DD-RSH-CAM with spin-orbit coupling gives InAl2P3 (space group Cc) a theoretical difference between the lowest direct and fundamental band gaps (E_dir − E_g) in DD-RSH-CAM of 0.21 eV.
Boltzmann equation in r2SCAN+U, with Nd's mass set to 87.6 gives NdCu3Fe4O12 (space group Im-3) (temperature: 300, mass of: Nd, mass: 87.6) an average frequency-normalised phonon broadening at 300 K from Boltzmann transport in r2SCAN+U with a modified mass for one element of 1.40 % and a 4ph share of the total scattering rate of heat-carrying phonons at 300 K (r2SCAN+U phonon BTE, mass substitution on one element) of 4.0 %.
r2SCAN+U predicts that O7TiV2 (space group Pa-3, #205) has a modulus of rigidity of 38 GPa and an E-modulus of 96 GPa.
r²SCAN predicts that Ag2BaF4 (space group I41/a, #88) has a modulus of rigidity of 9 GPa and an E-modulus of 26 GPa.
r²SCAN gives the (010) ε-Ag3Sn surface a specific surface energy of 0.8 J/m2.
r²SCAN predicts that Hf2C (space group R-3m) has an E_form of -0.7 eV/atom.
r²SCAN predicts that Sc2Ir3Al (space group Cmmm) has a modulus of rigidity of 101 GPa and an E-modulus of 260 GPa.
r²SCAN predicts that PdSb2Y2 (space group P63mc, #186) has a V/N of 26 A^3/atom.
r²SCAN gives Ba4O13Tm6 (space group Iba2, #45) (remark: 4f moments left out) a net magnetic moment μ of 0.0 Bohr magnetons per atom.
r2SCAN+U gives Ba2F10Fe3 (space group P21/c, #14) a maximum local magnetic moment of 3.45 μ_B, a J_s of 0.00 T and an E(lowest non-FM order) − E(FM) of -11 meV per magnetic atom.
r²SCAN predicts that Nd2N (space group R-3m) has an E_form of -1.0 eV/atom.
r²SCAN predicts that Cu3Tb7Te12 (space group P1, #1) (remark: 4f levels left out) has a theoretical band gap of 0.7 eV.
vdW-DF-cx predicts that Li4Pd3 (space group R-3m) has a V/N of 13 A^3/atom.
a thermal average over PBEsol's bands (fitted to HSE06's) predicts that AsErOZn (space group P4/nmm, #129) has an electron conductivity effective mass (HSE06) of 0.303 m0.
r²SCAN predicts that AsCuIn2S2 (space group I-4m2, #119) has an E_form of -0.5 eV/atom.
r²SCAN predicts that Hf2CoIn (space group C2/m) has a net magnetic moment μ of 0.0 Bohr magnetons per atom.
strained cells' levels (r2SCAN, without spin-orbit coupling) gives AgTe2Y (space group P-421m, #113) a deformation potential Ξ of the conduction band of 0.6 eV.
r2SCAN with independent particles and HSE06's gap gives Y3VO6 (space group Ibca) a constringence of 37.3, a polarization anisotropy of the absorption onset of 0.04 eV, an independent-particle electronic dielectric constant of 3.65, a maximum theoretical power conversion efficiency (PCE) of a solar absorber layer 30 nm thick of 0.2 % and an α at λ = 589 nm of 0.00 per μm.
r²SCAN gives GeIr2Mg2 (space group C2/c, #15) a spin polarization of the current (negative for minority spin) of 0.00 %, a minimum directional plasma frequency of 1.26 eV, a maximum plasma frequency over all directions of 2.11 eV, a bulk resistivity times mean free path, ρ_0λ of 72.9 10⁻¹⁶ Ω m², a ρλ along the best axis of 45.8 10⁻¹⁶ Ω m² and a resistivity scaling figure of merit ρ_0 × λ (worst axis) of 119.0 10⁻¹⁶ Ω m².
Boltzmann equation in the hybrid HSE06, with Pb's mass set to 40 predicts that tetragonal O3PbV (temperature: 300, grain: 50, mass of: Pb, mass: 40.0) has a mean relative phonon linewidth at 300 K (BTE, HSE06, one element's mass changed) of 1.68 %, a relative coherence contribution to the lattice thermal conductivity at 300 K (BTE, HSE06, mass of one element modified) of 1.51 %, a 4ph share of the total scattering rate of heat-carrying phonons at 300 K (HSE06 phonon BTE, mass substitution on one element) of 7.2 % and a 50% heat accumulation mean free path Λ_50 at 300 K from the Boltzmann transport equation (HSE06, mass substitution on one element) of 36.6 nm.
G0W0 with spin-orbit coupling predicts that ordered In0.25Al0.75N (space group Cm, #8) has a theoretical band gap of 4.0 eV.
r2SCAN+rVV10 gives ScSe2Tl (space group R-3m, #166) a theoretical band gap of 0.8 eV.
r²SCAN gives Tm3Sb (space group P42/n) an E_form of -0.7 eV/atom.
r²SCAN gives AgAuS (space group P21/m, #11) an E_form of -0.1 eV/atom.